Formula & Case & Method & Remark & Result \\
\hline
Br2-induced oxidation in water of the Cd–Se linkage in a Cd(OH)(H2O)2–SeH cluster representing CdSe & 3 extra explicit H2O, [etchant] = 1 M, multistep oxidation pathway & PBE0-D3(BJ)/SMD//B3LYP-D4 & this method missed its lab check; the vibrations don't confirm a saddle; includes the metal's uptake of water; the metal may hold too few waters & ΔG of TS5 (Cd–Se cleavage) vs. separated reactants at 25 °C -110.5 kJ/mol \\
F⁻-induced Si–Ge bond scission in the SiGe model cluster SiF3-Ge(SiH3)3 in water & extra explicit waters: 3, etchant: 1 M, mechanism: associative & ωB97M-V/SMD//B3LYP-D4 & this method missed its lab check & free energy of the fifth transition state (hydrogen transfer) with respect to the isolated reactants at 25 °C -14.3 kJ/mol; G_rel of the product complex (25 °C, reference: infinitely separated reactants) -108.1 kJ/mol \\